Formula; Method; Remark; Result
tetragonal MgF2(100)/tetragonal K2HgO2(101) stack, coincidence cell 2; r2SCAN+rVV10; -; "work of separation 0.182 J/m²; shortest distance across 2.87 Å; interface dipole 0.656 eV"
trigonal TiSe2(0001)/rhombohedral Bi2Te2S(0001) stack; r2SCAN+rVV10; this method failed a lab check: work of separation; work of separation 0.253 J/m²
cubic TiN(100)/rhombohedral RbTmO2(10-14) contact, coincidence cell 2; r2SCAN+rVV10 with HSE06 band edges; "this method failed a lab check: a barrier's change between two metals on one substrate; 4f levels left out"; "electron barrier 1.23 eV; hole barrier 3.89 eV"
cubic TiN(100)/marcasite-type OsSb2(101) stack; r2SCAN+rVV10; this method failed a lab check: work of separation; work of separation 1.52 J/m²
InSe(0001) [P6_3/mmc]/orthorhombic KCuO2(010) stack; r2SCAN+rVV10; -; "work of separation 0.158 J/m²; shortest distance across 3.26 Å; interface dipole 1.08 eV"
cubic SrO(100)/cubic AlAs(110) stack, coincidence cell 2; r2SCAN+rVV10 with HSE06 band edges; -; "valence offset (film less substrate) -1.42 eV; conduction offset (film less substrate) 1.38 eV"
cubic TaIr3(110)/cubic PtP2(100) stack, coincidence cell 3; r2SCAN+rVV10; -; "shortest distance across 2.20 Å; interface dipole -0.985 eV"
Ge/Hg0.3125Cd0.0625Mg0.625S heterojunction, pseudomorphic on Ge(110); HSE06+SOC; -; "hole barrier from the first layer into the second 2.21 eV; theoretical first layer's gap 0.716 eV; theoretical second layer's gap 2.53 eV"
PdS2 on MoSSe; r2SCAN+rVV10; -; "binding energy 16.8 meV/Å²; spacing 3.32 Å; interface dipole -0.00787 eV"
L12 NbRh3(100)/Ruddlesden-Popper Ca3Ti2O7(100) contact; r2SCAN+rVV10 with HSE06 band edges; this method failed a lab check: a barrier's change between two metals on one substrate; "electron barrier 0.260 eV; hole barrier 3.77 eV"
Co(0001) bonded to Ga2O3(100) (β-gallia type); r2SCAN+rVV10; -; spacing 2.24 Å
cubic LaRu2(100)/hexagonal ZnO(11-20) contact; r2SCAN+rVV10 with HSE06 band edges; this method failed a lab check: a barrier's change between two metals on one substrate; "electron barrier 0.0257 eV; hole barrier 2.50 eV"